| crystal | space group | case | method | remark | result |
|---|---|---|---|---|---|
| beta-germanium nitride | #176 | (0001) biaxial strain, ε = +2% | DFT-PBEsol | - | strain-induced change in total energy 12.34 meV atom⁻¹; mean in-plane stress σ_∥ (positive = tensile) 7.796 GPa |
| Cd4P6ICl | #5 | (010) biaxial strain, ε = -0.8% | CHGNet 0.3.0 (machine-learned potential) | - | strain-induced change in total energy 0.237 meV atom⁻¹; mean in-plane stress σ_∥ (positive = tensile) -0.195 GPa |
| HfZrSSe3 | #156 | (0001) biaxial strain, ε = -0.75% | PBE+D3(BJ) | - | strain-induced change in total energy 1.275 meV atom⁻¹; mean in-plane stress σ_∥ (positive = tensile) -1.112 GPa |
| SrY2Si2 | #99 | [001] axis strained uniaxially by +2% | SevenNet-0 (machine-learned potential) | doubtful: it relaxed to a cell whose proportions differ from the given one's by over 8% | strain-induced change in total energy 1.522 meV atom⁻¹; tension-positive uniaxial stress 0.688 GPa |
| Ta3W2Pt5 | P4/mmm | -0.75% biaxial strain in the (001) plane | PET-OMAD-S (machine-learned potential) | - | strain-induced change in total energy 2.914 meV atom⁻¹; mean in-plane stress σ_∥ (positive = tensile) -4.038 GPa |
| Pt2Pd2GeSi3 | Pm | -1.5% biaxial strain in the (001) plane | PET-OMAD-S (machine-learned potential) | - | strain-induced change in total energy 4.511 meV atom⁻¹; mean in-plane stress σ_∥ (positive = tensile) -3.275 GPa |
| InGa3O6 | R3 | -1.5% uniaxial strain along [0001] | DFT-PBEsol | - | strain-induced change in total energy 1.977 meV atom⁻¹; tension-positive uniaxial stress -3.547 GPa |
| CeYCo6B4 | P6/mmm | +3% biaxial strain in the (0001) plane, other dimensions held | DFT-PBEsol | doubtful | strain-induced change in total energy 28.56 meV atom⁻¹ |
| CoAl3 | #221 | [111] axis strained uniaxially by -1.5% | CHGNet 0.3.0 (machine-learned potential) | - | strain-induced change in total energy 1.119 meV atom⁻¹; tension-positive uniaxial stress -1.956 GPa |
| Cd2SSe | P3m1 | +1.5% biaxial strain in the (11-20) plane | DFT-PBE | - | strain-induced change in total energy 2.886 meV atom⁻¹; mean in-plane stress σ_∥ (positive = tensile) 1.097 GPa |
| In2Ga2P3As | #160 | +3% (0001) biaxial strain, out-of-plane dimension fixed | RPBE | - | strain-induced change in total energy 18.22 meV atom⁻¹; mean in-plane stress σ_∥ (positive = tensile) 3.556 GPa |
| Bi3SbSe6 | - | two-dimensional (2D) nanosheet, uniaxial ΔL/L_0 = +2% along the in-plane direction orthogonal to a shortest lattice vector | DFT-PBEsol | - | strain-induced change in total energy 2.132 meV atom⁻¹; in-plane uniaxial stress (+ tensile, − compressive) 1.214 N/m |
| MgCoO2 | Cm | +1% biaxial strain in the (100) plane, other dimensions held | rigid-ion Morse (force field) | - | strain-induced change in total energy 1.812 meV atom⁻¹; mean in-plane stress σ_∥ (positive = tensile) 2.366 GPa |
| Hf2Au | #139 | (001) biaxial strain, ε = -1.5% | PET-MAD-S 1.6 (machine-learned potential) | - | strain-induced change in total energy 2.474 meV atom⁻¹; mean in-plane stress σ_∥ (positive = tensile) -1.411 GPa |
| GeSi5N8 | Pm | -1.5% uniaxial strain along [001] | GFN1-xTB (tight binding) | - | strain-induced change in total energy 1.783 meV atom⁻¹; tension-positive uniaxial stress -3.247 GPa |
| Re2WMoO12 | P4mm | +0.8% biaxial strain in the (001) plane | DFT-PBEsol | doubtful | strain-induced change in total energy 2.767 meV atom⁻¹ |
| gamma-GaSe | R3m | +3% biaxial strain in the (0001) plane | DFT (LDA) | - | strain-induced change in total energy 14.89 meV atom⁻¹; mean in-plane stress σ_∥ (positive = tensile) 3.199 GPa |
| LiZr2S4 | #12 | (100) biaxial strain, ε = -1.2% | PET-OMat-S (machine-learned potential) | - | strain-induced change in total energy 2.983 meV atom⁻¹; mean in-plane stress σ_∥ (positive = tensile) -1.930 GPa |
| HfSeTe | - | sheet, +1.5% biaxial strain in its plane | PET-OMat-S (machine-learned potential) | - | strain-induced change in total energy 3.976 meV atom⁻¹; mean normal membrane stress (tension positive) 0.962 N/m |
| Fe3Co2Ni7 | #47 | (001) biaxial strain, ε = -2% | MACE-MPA-0 (machine-learned potential) | - | strain-induced change in total energy 8.125 meV atom⁻¹; mean in-plane stress σ_∥ (positive = tensile) -6.125 GPa |
| Ge9Si | R3m | -1.2% biaxial strain in the (0001) plane | GFN1-xTB (tight binding) | - | strain-induced change in total energy 3.127 meV atom⁻¹; mean in-plane stress σ_∥ (positive = tensile) -1.759 GPa |
| Ag5In4Sn | #8 | (010) biaxial strain, ε = -2% | DFT-PBEsol | doubtful | strain-induced change in total energy 2.377 meV atom⁻¹ |
| Hf3ZrO8 | #1 | +2.25% shear deformation between [010] and [001] | DFT-PBEsol | - | strain-induced change in total energy 1.810 meV atom⁻¹; τ_shear 2.257 GPa |
| Cd2ZnSeTe2 | P3m1 | +1.6% biaxial strain in the (10-10) plane | MS2 | doubtful: it includes the strain energy of another functional's geometry | strain-induced change in total energy 3.106 meV atom⁻¹ |